Calculated properties

According to r2SCAN, amorphous In0.51Zn0.39W0.1Ox (remark: a learned potential made the glass) has a static relative permittivity εr of 16.564.